Simulation summary

[r2SCAN] orthorhombic Ir1 Mg6 Pt5 (Cmmm): states at Fermi level with spin-orbit coupling = 0.25 per eV per atom, cohesive energy with spin-orbit coupling = 4.31 eV/atom